Q: What does r2SCAN+rVV10 give for a free-standing Hf0.5Zr0.5O2 slab (parent phase: antipolar orthorhombic Pbca, orientation: (100), cation layers: 12) (indices based on a 10.0 × 5.2 × 5.1 Å unit cell, layered Hf/Zr ordering, bare surfaces) (remark: not checked against measurements)?
A: The effective coordination number in cation layer 1 from the surface, averaged over both faces is 5.4, the effective coordination number in cation layer 2 from the surface, averaged over both faces is 6.8, the effective coordination number in cation layer 3 from the surface, averaged over both faces is 6.9, the effective coordination number in cation layer 4 from the surface, averaged over both faces is 6.9, the effective coordination number in cation layer 5 from the surface, averaged over both faces is 6.9 and the effective coordination number in cation layer 6 from the surface, averaged over both faces is 6.9.

Task: estimate the r2SCAN+rVV10 result for a freestanding ZrO2 membrane with (011) faces and 8 cation layers, derived from the monoclinic P21/c polymorph (double-sided H2O adsorption, 5 per side per 38 Å² cell) (remark: not checked against measurements).
Answer: effective coordination number in cation layer 1 from the surface, averaged over both faces 6.7, effective coordination number in cation layer 2 from the surface, averaged over both faces 6.6, effective coordination number in cation layer 3 from the surface, averaged over both faces 6.7 and effective coordination number in cation layer 4 from the surface, averaged over both faces 6.6

Q: What does r2SCAN+rVV10 give for a free-standing (101) slab of polar orthorhombic (Pca21) HfO2 with 8 cation layers (substitutional N (positive side) and F (negative side) on O sites, 1 of each per 36 Å², polar c-axis) (remark: not checked against measurements)?
A: The ECoN in cation layer 1 (numbered from the positive face of the polarization) is 4.7, the ECoN in cation layer 2 (numbered from the positive face of the polarization) is 6.2, the ECoN in cation layer 3 (numbered from the positive face of the polarization) is 6.8, the ECoN in cation layer 4 (numbered from the positive face of the polarization) is 6.7, the ECoN in cation layer 5 (numbered from the positive face of the polarization) is 6.7 and the ECoN in cation layer 6 (numbered from the positive face of the polarization) is 6.8.

Q: What does r2SCAN+rVV10 give for an unsupported (110) nanosheet of 10 cation layers taken from cubic rock-salt MgO (Fm-3m) (2×2 in-plane cell, uptake of 7 H2O per face per 50 Å²) (remark: not checked against measurements)?
A: The effective coordination number in cation layer 1 from the surface, averaged over both faces is 5.8, the effective coordination number in cation layer 2 from the surface, averaged over both faces is 6.0, the effective coordination number in cation layer 3 from the surface, averaged over both faces is 6.0, the effective coordination number in cation layer 4 from the surface, averaged over both faces is 6.0 and the effective coordination number in cation layer 5 from the surface, averaged over both faces is 6.0.